First-principles data

The hydrogen-scandium pair (H_i–Sc_Mg) in MgO (Fm-3m, No. 225) (charge +1, spin 1/2, about C3v symmetry, nucleus: Mg with 1 H at 1.88 Å and 6 O at 2.04 to 2.24 Å, 1.88 Å from the atom with the most spin, mean of 3 alike) was studied in DD-PBE0 on HSE06 geometries (remark: this charge is never the stable one), where its magnesium-25 quadrupole coupling constant eQV_zz/h equals 0.67 MHz and its Voronoi spin population of the atom equals -0.003 electrons.
The tungsten-magnesium pair (W_Hf–Mg_Hf) in monoclinic HfO2 (charge -2, spin 1, about C1 symmetry, nucleus: Mg with 6 O at 2.03 to 2.25 Å, part of the defect, 3.16 Å from the atom with the most spin) was studied in r²SCAN on HSE06 geometries, where its magnesium-25 quadrupole coupling constant eQV_zz/h equals 3.78 MHz and its Voronoi spin population of the atom equals 0.002 electrons.